## ordered GaTe0.5Se0.5 (P-6m2)
PBE+D3(BJ) results
lowest optical phonon frequency at Γ (imaginary shown as negative): 18.33 cm^-1

## niobium monophosphide (NbP) (I41md), -1% (001) biaxial strain
PBE results
lowest optical phonon frequency at Γ (imaginary shown as negative): 180.1 cm^-1